compound & space group & system & method & theoretical HOMO-LUMO gap [eV] \\
\hline
ClHZr2 & P-4m2 & hafnium-on-zirconium substitution, 1-in-16 replacement & DFT (PBE) & 0.000 \\
As3Ga5P2 & Cm & neutral antisite arsenic on the phosphorus sublattice, periodic cell with 30 atoms & HSE06@PBE & 1.743 \\